DFT results

We ran r2SCAN on Zr2PdPtIn4 [P4/mmm] and found that its computed electronic band gap is 0.00 eV.